Simulation summary

According to r2SCAN+rVV10, the band of the Ru-C stretch of CH2 bonded to C and Ru (mixed with the skeletal bend at C bonded to three C and Ru; 2 modes per cell) at the reacting site after the step O-H* + Ru(EtCp)(dmpd) → O-Ru(dmpd)* + EtCpH (dmpd = 2,4-dimethylpentadienyl) on hydroxylated (101) face of α-cristobalite SiO2 with 4.9 OH nm⁻² present as single silanols (slab model with a cell area of 1.6 nm²) (remark: such values missed their lab check in r2SCAN+rVV10; the product may have lower forms) has a lowest harmonic normal-mode frequency within the band of 483 cm⁻¹ and a highest harmonic frequency in the band of 488 cm⁻¹.